Computed values

| compound | space group | functional | result |
|---|---|---|---|
| Ti₄W₂C₃P₃ | C2/c, monoclinic | r2SCAN | interband ε2 (3 eV) 15; interband ε2 (5 eV) 11 |
| Sr₁₂Ga₆Sn | Im3̄, cubic | r2SCAN | mean Bader basin volume (Sr) 26.4 Å³; mean Bader basin volume (Ga) 44.6 Å³; mean Bader basin volume (Sn) 77.5 Å³ |
| Ca₁₀Bi₄O₃ | I4/mmm, tetragonal | r²SCAN+rVV10 | states at the Fermi level per eV per atom of its element (Ca 3d) 0.53; states at the Fermi level per eV per atom of its element (Bi 6s) 0.021; states at the Fermi level per eV per atom of its element (Bi 6p) 0.039; states at the Fermi level per eV per atom of its element (O 2p) 0.019 |
| CsTl₃In₂I₆ | C2/m, monoclinic | r²SCAN+rVV10 | quadrupole coupling size (In) 23.1 MHz; highest NQR line (In) 3.86 MHz |
| Ba₂PdSb₂ | C2/m, monoclinic | HSE06 | calculated band gap with spin-orbit coupling 0.00 eV |
| CoNiIr | Imm2, orthorhombic | r2SCAN | interband ε2 (0.5 eV) 100; interband ε2 (0.75 eV) 85; interband ε2 (1 eV) 63; interband ε2 (1.25 eV) 49; interband ε2 (1.5 eV) 40; interband ε2 (2 eV) 29 |
| Ca2ZnSbN | P4/mmm | r2SCAN | formation energy -0.89 eV per atom |
| LaMgRu2Ge2 | P4mm | r2SCAN | plasma frequency 2.89 eV; rms Fermi velocity 4.11 ×10⁵ m/s; resistivity times mean free path 26.0 ×10⁻¹⁶ Ω m²; lowest plasma frequency 2.53 eV; highest plasma frequency 3.06 eV; resistivity times mean free path along best axis 22.5 ×10⁻¹⁶ Ω m² |
| thortveitite-type Mn2P2O7 | C2/m | r²SCAN+U | elastic constant (C46) 2.7 GPa |
| Rb₅AsSe₄Cl₂ | Amm2, orthorhombic | r²SCAN+rVV10 | electron mass (along b) 0.80 m_e; electron mass (along c) 1.5 m_e; electron mass (along a) 28 m_e |
| anti-Th3P4-type Pr₄Bi₃ | - | r²SCAN+rVV10 | formation energy -1.06 eV per atom |
| Ba₈PdPtAg₂ | P2/m, monoclinic | r2SCAN | plasma frequency 1.95 eV; rms Fermi velocity 3.37 ×10⁵ m/s; resistivity times mean free path 45.6 ×10⁻¹⁶ Ω m²; lowest plasma frequency 1.72 eV; highest plasma frequency 2.16 eV; resistivity times mean free path along best axis 37.4 ×10⁻¹⁶ Ω m² |
| HfTe₂ | P6₃mc, hexagonal | r²SCAN+rVV10 | shear modulus 16.9 GPa; Young's modulus 41.9 GPa; Poisson ratio 0.24; density 7.65 g/cm³; hydrostatic bulk modulus 24.3 GPa; universal anisotropy index 2.6 |
| BaAg2In9 | P6/mmm | r2SCAN | interband ε2 (3 eV) 7.1; interband ε2 (5 eV) 2.0 |
| Au₄Ga₃ | I4/mmm, tetragonal | r2SCAN | interband ε2 (0.5 eV) 83; interband ε2 (0.75 eV) 67; interband ε2 (1 eV) 74; interband ε2 (1.25 eV) 46; interband ε2 (1.5 eV) 36; interband ε2 (2 eV) 23 |
| KZnPO4 | Pna21 | r2SCAN | electron density of states mass 0.50 m_e; effective density of conduction states at 300 K 8.9e+18 per cm³; distance to the next conduction band 1.63 eV; hole mass 12 m_e; hole density of states mass 15 m_e; effective density of valence states at 300 K 1.5e+21 per cm³ |